PBEsol predicts that V3TiC4 [Pmm2, orthorhombic] has a bulk modulus K of 210 GPa.
PET-OMAD-S (machine-learned potential) gives Zn4CdS4Se [R3m, rhombohedral] a bulk modulus K of 68 GPa.
SOGGA gives FeSeS [Pmn21, orthorhombic] a formation enthalpy of -0.59 eV atom⁻¹.
HSE06 gives Cr2Zr2Sc4ON [I4/mmm, tetragonal] (remark: doubtful) a formation enthalpy of -0.98 eV atom⁻¹.
LDA predicts that HgAg2Cl3I [P1, triclinic] has an average volume per atom of 27.6 Å³ per atom.
r2SCAN predicts that PdTa2 [I4/mcm, tetragonal] has a phonon resistivity ρph perpendicular to c at T = 300 K of 93.73 uOhm cm, a phonon-limited electrical resistivity ρc at 300 K of 43.49 uOhm cm, a total EPC strength λ of 0.782 and a 300 K electron mean free path of 2.152 nm.
HISS predicts that CoAsO4 [C2/m, monoclinic] has a calculated band-gap energy of 5.40 eV.
r2SCAN gives Ag2PtNiO4 [P2/m, monoclinic] (+3% strain along the [010] axis, no transverse cell relaxation) a calculated band-gap energy of 0.46 eV.
DD-RSH-CAM+SOC predicts that pyrochlore lutetium dititanate (under biaxial strain of +0.5% in the (001) plane) has a calculated minimum direct energy gap of 5.467 eV.
HISS predicts that SnMoS2Se2 [P3m1] has a calculated band-gap energy of 0.00 eV.
WC gives Mg2SeTe [I-42d, tetragonal] (under biaxial strain of +1.5% in the (100) plane) a calculated band-gap energy of 2.22 eV.
HSE12 predicts that Ru4WSc3 [P4/mmm, tetragonal] has a calculated band-gap energy of 0.00 eV.